{"formula": "wurtzite ZnSe (11-20)", "case": "11.9 Å thick layer", "xc": "PBEsol", "surface energy [J/m²]": 0.37, "lab value": "ZnSe (F-43m): surface energy 0.6 J/m² ((110) face, fracture energy, fracture experiments)"}
{"formula": "trigonal Mo3WS7Te", "sg": "No. 156", "case": "vanadium on the molybdenum site (site 3 of 3), 1 in every 9 substituted", "xc": "PBE+D3(BJ)", "lattice constant a [Å]": 3.189, "lattice constant c [Å]": 24.50, "mean distance from the doped site to its 6 nearest neighbours [Å]": 2.495, "change in volume per atom [%]": -0.555}
{"formula": "cubic Co2NiS4", "sg": "No. 227", "case": "arsenic on the sulfur site (As_{S}), 6.25% As doping", "xc": "r2SCAN", "density of states within about 0.4 eV of the Fermi level [states/eV per atom]": 0.517}
{"formula": "fluorite-type Al2Pt (111)", "sg": "No. 225", "case": "13.6 Å thick layer", "xc": "PBE", "computed band gap [eV]": 0.00, "lab value": "bulk Al2Pt (Fm-3m): band gap 0 eV (a metal, no gap)"}